Computed values

We ran r2SCAN+rVV10 on the etch step (*O)2Si(OH)2 + H2O(g) + H2O(g) → (*O)Si(OH)3 + *OH + H2O(g) (H2O breaking the Si-O back bond, with a second H2O as the proton's relay; once the site has reacted with 1 H2O) on α-cristobalite SiO2(101) with 4.9 NH2 per 100 Å² (1.63 nm² surface cell) (remark: not checked against measurements; a better way to the gas may need less; the surface is metastable, as it has a lower form) and found that its desorption energy E_des of the volatile product is 0.77 eV.